First-principles data

* rupture of the silicon–oxygen bond of the low-k organosilicate model compound Si(CH3)2(OH)-OH by HF in an aqueous medium, 3 extra explicit H2O, [etchant] = 1 M, direct, adduct-free alternative to the lowest pathway found: LC-ωPBE-D3(BJ)/SMD//B3LYP-D4 (remark: this method missed its lab check) maximum Gibbs energy rise from the reactants or any minimum to a later transition state at 25 °C 98.3 kJ/mol
* WOF4* + H* → WOF3* + HF* step on the (110) surface of W: harmonic transition-state theory on RPBE//rev-vdW-DF2 (remark: the saddle is only one stage's, and another may be higher; a lower path, on which other bonds change too, may exist; DFT didn't follow the whole path) log10 of the forward rate constant in site⁻¹ s⁻¹ at 200 °C and unit coverages -9.6, log10 of the forward rate constant in site⁻¹ s⁻¹ at 300 °C and unit coverages -5.6, log10 of the forward rate constant in site⁻¹ s⁻¹ at 400 °C and unit coverages -2.8, log10 of the reverse reaction rate per site in s⁻¹ at unit coverages and 300 °C -1.0
* gas-phase dissociation GeCl2(OtBu)⁺ → GeCl2⁺ + OtBu: ωB97M-V//ωB97X-D3(BJ) (remark: not checked against measurements; the ion is at best metastable) 0 K dissociation energy 4.12 eV
* gas-phase reaction SbFCl2 → SbCl2 + F: a collision-limit estimate on ωB97M-V//PBE0-D3(BJ) (remark: not checked against measurements) log10(k∞,max/s⁻¹) at 200 °C -32.7, log10(k∞,max/s⁻¹) at 300 °C -24.1, log10(k∞,max/s⁻¹) at 400 °C -18.0
* Al solute at the Σ5(001) twist GB in bcc Mo, solute concentration per unit boundary area: 1.01 nm⁻²: RPBE (remark: the same calculation in r2SCAN missed its lab check) strongest-binding-site segregation energy, relative to the most stable site in bulk Mo (negative if bound) -0.24 eV
* reaction Ru(C6H6)(tmm)* → Ru(C6H6)* + tmm* on Ru(0001), tmm: trimethylenemethane: RPBE//rev-vdW-DF2 (remark: the path may rise further; only an estimate, as no saddle converged) energy of the activated complex relative to the reactant in the gas phase 2.66 eV
* diamond (carbon), Ce on a lattice site, 1 × 10²⁰ neutral defects per cubic centimeter: PBEsol (partly with r²SCAN force constants) + T-matrix and Boltzmann transport (remark: the same calculation in r2SCAN missed its lab check; from a small supercell, whose images affect the defect strongly) κ_lat(200 K) 411 W/m·K, κ_lat(400 K) 376 W/m·K, κ_lat(600 K) 349 W/m·K
* gas-phase DI process e⁻ + HfCl3(OSiH3) → 2e⁻ + HfCl3⁺ + SiH3O: PBE0-D3(BJ)//ωB97X-D3(BJ) (remark: not checked against measurements) thermochemical threshold at 0 K 13.68 eV
* a-InZnO (In:Zn = 2:1), O atom (bonded to 3 In and 1 Zn; 3.74 Å from the defect) at an O vacancy holding two H (charge +2; as one H on metal and a hydroxyl; the missing O was bonded to 2 In and 2 Zn; nearest metals In at 2.0 Å, Zn at 2.1 Å, In at 2.7 Å, Zn at 3.3 Å and Zn at 3.4 Å): DFT (r2SCAN) (remark: such values missed their lab check; a learned potential made the glass) ¹⁷O NMR quadrupolar coupling parameter C_Q 2.68 MHz, EFG tensor asymmetry 0.29
* amorphous SiO2 slab bearing 4.1 OH per square nanometer of surface, band of the N-C stretch of CH2 bonded to C and N (mixed with the rock of CH3 bonded to C; C-C stretch of CH3 bonded to C; one mode per cell) at the reacting site after the step O-H* + Hf(NEtMe)4 → O-Hf(NEtMe)3* + HNEtMe, cell area 1.5 nm²: r²SCAN+rVV10 (remark: one small patch, and a learned potential made the glass; the product may have lower forms) mean internuclear distance r of the bonds taking part in the stretch 1.463 Å, Cartesian spring constant between the bonded atoms along the internuclear axis 17.7 eV/Å², assigned motion's contribution to the vibrational band 22 %
* amorphous multicomponent oxide with In, Ga and Zn cations in a mole ratio of 2:1:2, In atom (bonded to 6 O at 2.16 to 2.29 Å), pristine structure from quench run 3: DFT (r2SCAN) (remark: such values missed their lab check, which had only other elements; a learned potential made the glass) nuclear quadrupole interaction constant C_Q(¹¹⁵In) 134 MHz, EFG tensor asymmetry 0.13
* gaseous W(O)Me2, name: dimethyloxotungsten: ωB97M-V without VV10//ωB97X-D3(BJ) (remark: not checked against measurements; a ground state's spin is unsure) mean static electronic polarizability ⟨α⟩ 10.7 Å^3
* InGaZnO4 (amorphous, quench rate = 3 K/ps), Zn atom (neighbours O at 1.93, 1.93, 2.04 and 2.05 Å; H at 1.74 Å; nearest metal In at 2.90 Å; 1.74 Å from the defect) at interstitial H (charge 0; as H on metal; nearest metals Zn at 1.7 Å, In at 2.4 Å, Ga at 2.5 Å, Ga at 2.6 Å and In at 3.0 Å): DFT (r2SCAN) (remark: a learned potential made the glass; this form is never the stable one in HSE06) s-orbital spin population in the atom's PAW sphere -0.014 electrons, p-orbital spin population in the atom's PAW sphere 0.001 electrons, local d spin magnetization in the PAW sphere 0.077 electrons
* Mo3Al (Pm-3n), interstitial Al: RPBE (remark: not checked against measurements) effective defect formation energy in the stoichiometric compound at 300 °C 6.60 eV
* fluorinated silicate glass (SiOF) containing 7 at.% F (Si36F8O68 cell), reaction Si-F + HBr → Si-Br + HF of one molecule with one Si-F bond, one typical 1.58 Å bond, first coordination shell of the target Si: 1 × F at 1.58 Å and 3 × O at 1.60, 1.60, 1.63 Å, leaving F 1-fold coordinated by Si: r²SCAN+rVV10 (remark: barely checked against measurements; the glass is a bond-switching model; probably about 0.2 eV too low, to judge by coupled cluster on molecules) energy of the transition state with respect to the separated reactants (free molecule and glass) 1.61 eV, energy barrier relative to the most stable pre-reaction complex at the bond 1.76 eV
* diamond cubic silicon, complex formed by Al on a lattice site and Pt on a lattice site, charge 0, spin 1/2, about C1 symmetry, nucleus: Pt with 3 Si at 2.34 to 2.35 Å and 1 Al at 2.44 Å, part of the defect, 2.35 Å from the atom with the most spin: hybrid DFT (HSE06) (remark: transition-metal guests' couplings missed their lab check; the orbital term is left out, and may be large) ¹⁹⁵Pt dipolar hyperfine constant A_dip (A∥ = A_iso + 2A_dip) 270 MHz
* tetragonal P42/nmc ZrO2 with In substituting 6.25% of the cation sites and charge-compensating vacancies on 1.56% of the O sites, in-plane lattice fixed to the polar phase's (111) plane at -2% biaxial strain, most stable orientation of this phase, one Zr30In2O63 special quasirandom structure: DFT (r2SCAN) (remark: not checked against measurements; the tetragonal cell is distorted, and is tetragonal only on average) smallest of the three pseudocubic lattice parameters 5.097 Å, intermediate-length cell edge in the pseudocubic setting 5.103 Å, longest pseudocubic axis 5.243 Å
* non-crystalline Ga2O3, O atom (bonded to 3 Ga; 3.39 Å from the defect) (the higher in coupling of 2 such) at an O vacancy (charge 0; the missing O was bonded to 3 Ga; nearest metals Ga at 1.7 Å, Ga at 1.9 Å, Ga at 3.1 Å, Ga at 3.2 Å and Ga at 3.7 Å): DFT (r2SCAN) (remark: such values missed their lab check; a learned potential made the glass; includes a lasting rearrangement of the glass) ¹⁷O NMR quadrupolar coupling parameter C_Q 6.12 MHz, EFG tensor asymmetry 0.23
* zinc-blende InAs (F-43m), interstitial B: hybrid DFT (HSE06) (remark: a charge may not be stable; a lower state may be missing; spin-orbit coupling matters here, and is left out; this method missed its lab check) ε(3+/+) − Ev 0.10 eV, Ec − ε(3+/+) 0.33 eV
* hydroxylated monoclinic ZrO2(-111) facet bearing 4.5 bridging OH groups per square nanometer, MoCl5 adsorbed on a full inhibitor layer of acetylacetone (enol) (bound by Hacac + OH* → C5H7O2* + H2O; 3.0 per nm²), less one molecule per cell,, 1.33 nm² supercell: transition-state theory on rev-vdW-DF2//r²SCAN+rVV10 (remark: not checked against measurements; the reference layer relaxed to a lower form; with estimated vibrations) Arrhenius activation energy of molecular desorption at 400 °C 0.52 eV, log10[k_des,mol (s⁻¹)] at 250 °C 11.5, log10[k_des,mol (s⁻¹)] at 400 °C 12.7
* a shorted capacitor of tetragonal (P4mm) PbTiO3 (001) between TiN(001) electrodes, 17 cation planes thick, ending in TiO2, rock-salt TiN strained to fit the film, abrupt single-domain model: TASK on r²SCAN+rVV10 geometries (remark: not checked against measurements; the electrode is strained by up to 8.1%; sensitive to the k-mesh; carriers spilled into the film in r2SCAN+rVV10, so barriers and fields reflect a pinned band edge, not the interface) out-of-plane electric field in the film (negative when opposite to the polarization) -1.1 MV/cm
* substrate-free MoS2 monolayer with sulfur vacancies on 1/16 of its top-face S sites and adsorbed NO, molecular adsorption, coverage 0.72 nm⁻²: ωB97M-V//r²SCAN+rVV10 (remark: not checked against measurements) binding energy to the surface (negative if bound) -2.49 eV
* gas-phase dissociative electron attachment e⁻ + SiMe3(nPr) → SiMe2(nPr) + CH3⁻: r²SCAN-D4//ωB97X-D3(BJ) (remark: not checked against measurements) thermochemical threshold at 0 K 3.76 eV
* isolated neutral Fe–Xe atom pair, lowest-energy state found, with respect to the isolated atoms: scalar-relativistic CCSD(T) (remark: not checked against measurements) pair interaction energy at an interatomic distance of 2 Å 3.865 eV, pair interaction energy at an interatomic distance of 2.6 Å 0.901 eV, pair interaction energy at an interatomic distance of 2.8 Å 0.598 eV, pair interaction energy at an interatomic distance of 3 Å 0.385 eV, pair interaction energy at an interatomic distance of 3.25 Å 0.197 eV